Simulation summary

Compound; Symmetry; Method; Refractive index at 589 nm (across c); Refractive index at 589 nm (along c)
FeTiSbO6; P-31c; r2SCAN+U shifted to the HSE06 gap; 2.36; 2.27